First-principles data

r2SCAN+rVV10 run on pristine InP(110) after adsorption of 8.2 HF/nm², periodic surface cell, 1.47 nm² in area (remark: a rebuilt layer, which a real surface needn't reach) finished: mean Bader charge (added H bonded to 1 P) = -0.49 e, mean H-P bond length (added H bonded to 1 P) = 1.421 Å
DFT (LDA) run on wurtzite-structure AlN with 12.5% of its cation sites occupied by B, zero external stress, single Al42B6N48 SQS cell, concerted ferroelectric switching via layered hexagonal geometry finished: spontaneous polarization (half the charge switched along c) = 142.7 μC/cm²
PBE0-D3(BJ)//ωB97X-D3(BJ) run on gas-phase ion-pair formation e⁻ + BF3(thf) → BF2(thf)⁺ + F⁻ + e⁻, thf: tetrahydrofuran (remark: not checked against measurements) finished: thermochemical threshold energy at 0 K = 8.66 eV
r2SCAN on HSE06 geometries run on A-La2O3, missing O atom (VO), charge -1, spin 1/2, on the O site with 6 La at a mean 2.73 Å, about C3v symmetry, nucleus: La with 6 O at 2.37 to 2.85 Å, 3.72 Å from the atom with the most spin, mean of 3 alike (remark: this charge is never the stable one; the defect's images may have set the spin's place) finished: net spin on the atom (in its Voronoi cell) = 0.079 electrons